Li₆Sb₂Se₃S₃ in P1
functional: HSE03
remark: doubtful: it includes the strain energy of another functional's geometry
mixing enthalpy with respect to R-3 Li₃SbS₃ and R-3 Li₃SbSe₃: 5.539 meV/atom